First-principles data

When a surface Si atom (bonded to 3 O, and to C of the adsorbate; 1.4 Å below the adsorbate-free surface's top heavy atom) beside reacted HfCp2Me2 (split into C11H13Hf (on O) and CH3 (on Si)) on dried amorphous SiO2 surface with strained, exposed Si and a free OH density of 1.4 nm⁻² (coverage 0.69 per nm²) is calculated with r2SCAN+rVV10 (remark: one small patch, and a learned potential made the glass; the surface is metastable, as it has a lower form; other products may be lower), the minimum bond distance r_min(Si–O) is 1.62 angstrom, the largest bond length d(Si–O) is 1.68 angstrom and the bond length between surface Si and adsorbate C is 1.83 angstrom.